DFT results

## LuAgZn2 in R-3m, on the lattice of LaAgZn2
HSE results
computed band-gap energy: 0.0 eV

## rhombohedral Ba2LaBiO6 in #148
vdW-DF results
computed band-gap energy: 1.3 eV
measured: Ba2LaBiO6 (phase not stated): optical gap = 1.77 eV (powder, diffuse reflectance)